{"formula": "rubidium plutonium bromide Rb2Pu2Br7", "sg": "Cmmm, no. 65", "xc": "r2SCAN+U", "principal EFG component V_zz at the Rb site [×10²¹ V/m²]": 4.20, "η_Q(Rb)": 0.08, "magnitude of e²qQ/h at the Rb site [MHz]": 13.6, "position of the highest-frequency peak in the rubidium NQR spectrum [MHz]": 6.79}
{"formula": "Ca3MgIn2", "sg": "Cmmm", "xc": "r2SCAN meta-GGA", "principal EFG component V_zz at the Mg site [×10²¹ V/m²]": -0.44, "η_Q(Mg)": 0.20, "magnitude of e²qQ/h at the Mg site [MHz]": 2.12, "position of the highest-frequency peak in the magnesium NQR spectrum [MHz]": 0.631, "principal EFG component V_zz at the In site [×10²¹ V/m²]": 2.76, "η_Q(In)": 0.54}